Simulation summary

formula & case & functional & remark & result \\
\hline
N at the Σ9 symmetric tilt grain boundary with [1$\bar{1}$0] tilt axis and (221) habit plane in fcc Cu & one solute per 0.77 nm² of boundary area & RPBE & only its sign in r2SCAN was checked against measurements & Rice-Wang change in the work of separation per solute atom (negative if embrittling) (solute at its most stable site on either fracture surface) -0.39 eV \\
Cu substituting for Al at the Σ5 (310)[001] symmetric tilt grain boundary in CsCl-type NiAl & one solute atom per 0.78 nm² & DFT-r2SCAN & not checked against measurements; the host has moments that may be an artifact & Rice-Wang change in the work of separation per solute atom (negative if embrittling) (solute at its most stable site on either fracture surface) 0.23 eV; change in the work of separation per area (solute at its most stable site on either fracture surface) 0.05 J/m²; free-surface segregation energy from a substitutional site in bulk NiAl (negative if bound) (solute at its most stable site on either fracture surface) -0.29 eV \\
Cl substituted for Mo at the (211) twin boundary of C11b-type MoSi$_2$ & one solute per 0.85 nm² of boundary area & RPBE & not checked against measurements & Rice-Wang change in the work of separation per solute atom (negative if embrittling) (solute at its most stable site on either fracture surface) -4.80 eV \\
Ge-doped Σ5 (210)[001] symmetric tilt grain boundary of bcc Mo & one solute per 0.89 nm² of boundary area & DFT-PBEsol & only its sign in r2SCAN was checked against measurements & Rice-Wang change in the work of separation per solute atom (negative if embrittling) (solute at its most stable site on either fracture surface) -1.22 eV \\
Mn_Ni at the (101) twin boundary of MnP-type NiSi & one solute per 1.01 nm² of boundary area & DFT-PBEsol & not checked against measurements; the fracture surfaces are metastable & Rice-Wang change in the work of separation per solute atom (negative if embrittling) (solute at its most stable site on either fracture surface) -0.34 eV \\
interfacial H at coincident Mo(001)/TiN(001) & one impurity atom per 0.79 nm², near-coincidence match of 8:9 surface cells, in-plane rotation 45°, misfit accommodated by straining TiN -0.7% and -0.7% & RPBE & the same calculation in r2SCAN missed its lab check; an idealized interface, with no sites tried inside the TiN & Rice-Wang change in the work of separation per solute atom (negative if embrittling) (solute on the TiN fracture surface) 0.37 eV \\
Si segregated at the Σ3 (112)[1$\bar{1}$0] symmetric tilt grain boundary in fcc Rh & one solute per 0.71 nm² of boundary area & RPBE & only its sign in r2SCAN was checked against measurements & Rice-Wang change in the work of separation per solute atom (negative if embrittling) (solute left where the cleavage finds it) -0.27 eV \\
C substituting for Si at the coincidence interface of Si-terminated NiSi2(111) with Ti-terminated TiN(111) & one impurity atom per 0.88 nm², near-coincidence match of 7:12 surface cells, in-plane rotation 10.9°, misfit accommodated by straining TiN -2.8% and -2.8% & DFT-PBEsol & the same calculation in r2SCAN missed its lab check; an idealized interface, with no sites tried inside the TiN; the conductor would break within itself first & Rice-Wang change in the work of separation per solute atom (negative if embrittling) (solute on the TiN fracture surface) -0.55 eV \\